Calculated properties

With PBEsol, we obtain for SrLaIr2Ge4 in Amm2 an elastic-constant Debye temperature TD of 241.2 K.
Calculations on ordered Ba0.5Sr0.25Ca0.25O in P4/mmm with PBEsol yield an elastic-constant Debye temperature TD of 376.2 K.
Calculations on La2GaTe in R-3m with PBEsol yield an elastic-constant Debye temperature TD of 196.5 K.
With PBEsol, we obtain for RbScGaF7 in Amm2 an elastic-constant Debye temperature TD of 410.3 K.
With PBEsol, we obtain for IrNiCu2 in P4mm an elastic-constant Debye temperature TD of 382.8 K.
With PET-MAD-S 1.6 (machine-learned potential), we obtain for Pt2AuLa in Cmcm an elastic-constant Debye temperature TD of 160.7 K.
Calculations on ordered LiBa0.5Sr0.25Ca0.25Bi in C2/m with LDA yield an elastic-constant Debye temperature TD of 231.2 K.
With PET-OMat-S (machine-learned potential), we obtain for Ca3NiCu in P21/m an elastic-constant Debye temperature TD of 249.7 K.